DFT results

| Formula | Space group | Method | Energy of the lowest competing structure found relative to the crystal (both relaxed with a machine-learned potential only) [meV/atom] |
|---|---|---|---|
| hexagonal cesium copper oxide (Cs3CuO3) | P-62m | the learned potential PET-OMATPES | -23 |